1. C<sub>11</sub>Sc<sub>4</sub>Ti<sub>9</sub> (space group C2/m, #12): r2SCAN meta-GGA net magnetic moment 0.04 μB per atom
2. (010)-oriented Ir<sub>3</sub>Sb<sub>3</sub>Te<sub>8</sub> surface (space group Cmcm, #63): r2SCAN meta-GGA work function 4.90 eV
3. (120)-oriented BrCd<sub>2</sub>Cl<sub>5</sub>Rb<sub>2</sub> surface (space group Pmc2<sub>1</sub>, #26): r2SCAN+rVV10 surface energy 0.37 J/m²
4. FeMg<sub>3</sub>Pt<sub>12</sub> (space group P4/mmm, #123), v<sub>Mg</sub><sup>0</sup> center, Mg-rich conditions: r2SCAN meta-GGA formation energy 3.23 eV
5. Ge<sub>2</sub>La<sub>4</sub>Na<sub>2</sub>Te<sub>3</sub> (space group P-3m1, #164): r2SCAN meta-GGA formation energy -1.35 eV per atom
6. AlLuO<sub>6</sub>Y<sub>2</sub> (space group P2<sub>1</sub>/c, #14): r2SCAN+U ΔSCF, scaled to measurement estimated energy of Ce³⁺'s lowest 4f-5d absorption 3.66 eV
7. (010)-oriented MnP-type GeRh surface: r2SCAN meta-GGA work function 4.62 eV
8. (001)-oriented CdLi<sub>2</sub>Se<sub>4</sub>Sn surface (space group I-42m, #121): r2SCAN+rVV10 surface energy 0.48 J/m²
9. Bi<sub>16</sub>Ge<sub>2</sub>O<sub>49</sub>Si<sub>10</sub> (space group P1, #1): HSE06 hybrid DFT net magnetic moment 0.00 μB per atom
10. Ag2CrGe8Te11 (space group P1), (011) surface, slab: large: r2SCAN meta-GGA adsorption energy of H by r2SCAN 0.04 eV
11. Bi<sub>4</sub>CuMg<sub>2</sub>NiY<sub>2</sub> (space group R3m, #160): HSE06+D3 net magnetic moment 0.00 μB per atom
12. La7BiO12 (space group P3m1): r2SCAN+rVV10 density 7.06 g/cm³, energy above competing phases 11 meV/atom, cohesive energy 6.76 eV/atom
13. Zr35Te (space group P-6m2): r2SCAN meta-GGA density 6.55 g/cm³, energy above competing phases 44 meV/atom, cohesive energy 5.62 eV/atom, states at Fermi level 0.83 per eV per atom
14. (110)-oriented CuGa<sub>8</sub>Li<sub>7</sub>Te<sub>16</sub> surface (space group P-4, #81): r2SCAN meta-GGA surface energy 0.51 J/m²
15. InLiMg<sub>2</sub>O<sub>5</sub>Zn (space group Cm, #8): r2SCAN meta-GGA volume 9.9 Å³ per atom
16. RbSc3O5 (space group C2/m), (100) surface: r2SCAN+rVV10 ionization potential 4.71 eV
17. BiO<sub>64</sub>W<sub>16</sub>Zr<sub>7</sub> (space group P1, #1): r2SCAN meta-GGA volume 17.7 Å³ per atom
18. As<sub>2</sub>GeNi<sub>6</sub> (space group P-62m, #189): r2SCAN meta-GGA density 8.74 g/cm³, cohesive energy 4.41 eV/atom, states at Fermi level 0.623 per eV per atom
19. F<sub>6</sub>Nb<sub>5</sub>S<sub>6</sub> (space group C2/c, #15): r2SCAN+rVV10 volume 17.5 Å³ per atom
20. (-111)-oriented As<sub>4</sub>C<sub>12</sub>F<sub>31</sub>IN<sub>12</sub> surface (space group P1, #1): r2SCAN+rVV10 surface energy 0.13 J/m²
21. Ba<sub>16</sub>CrF<sub>48</sub>V<sub>7</sub> (space group P-1, #2): r2SCAN+U (remark: the magnetic order is undecided) net magnetic moment 0.01 μB per atom
22. (100)-oriented Ni<sub>4</sub>PbTa surface (space group F-43m, #216): r2SCAN meta-GGA adsorption energy of whole H2S in r2SCAN -0.73 eV
23. Cu<sub>2</sub>Pb<sub>13</sub>Pd<sub>11</sub>Zr<sub>13</sub> (space group P1, #1): r2SCAN meta-GGA bulk modulus 116 GPa
24. Fe (space group Pmmm): r2SCAN meta-GGA density 7.70 g/cm³, energy above competing phases 72 meV/atom, cohesive energy 4.59 eV/atom, states at Fermi level 0.69 per eV per atom [measured: Fe (bcc, Im-3m): cohesive energy = 4.28 eV per atom (extrapolated to 0 K); Fe (cubic): density = 7.87 g/cm³]
25. As<sub>7</sub>Hg<sub>7</sub>MoP<sub>6</sub> (space group R3, #146): r2SCAN+rVV10 bulk modulus 29 GPa
26. Ga3Al2O6(AsO4) (space group C2/m): r2SCAN+rVV10, averaged at 300 K mean hole mass 5.53 mₑ
27. Ba(O2)2 (space group R-3m): r2SCAN+rVV10, harmonic lowest optical phonon at Γ (negative if imaginary) by r2SCAN 127 cm⁻¹, highest phonon at Γ without the LO shift by r2SCAN 1219 cm⁻¹, lowest phonon among the waves that double the cell (negative if imaginary) by r2SCAN 39 cm⁻¹, most imaginary phonon (negative, or 0 if there is none) by r2SCAN 0 cm⁻¹, top of the phonon spectrum by r2SCAN 1219 cm⁻¹, mean phonon frequency by r2SCAN 304 cm⁻¹
28. AlTa2N3 (space group P63/mmc): r2SCAN meta-GGA density 12.08 g/cm³, energy above competing phases 80 meV/atom, cohesive energy 7.01 eV/atom, states at Fermi level 0.01 per eV per atom
29. FNb<sub>2</sub>O<sub>12</sub>P<sub>2</sub>Ta (space group P2<sub>1</sub>/c, #14): r2SCAN+rVV10 formation energy -2.83 eV per atom
30. Ba4Au2Sc2HfO8 (space group I4/mmm): r2SCAN meta-GGA formation energy -3.02 eV per atom
31. (0001)-oriented BaMoO<sub>6</sub>Ta<sub>2</sub> surface (space group P-62m, #189): r2SCAN meta-GGA surface energy 1.02 J/m²
32. AlBiRu<sub>3</sub>Ti<sub>3</sub> (space group I-4m2, #119): r2SCAN meta-GGA volume 18.1 Å³ per atom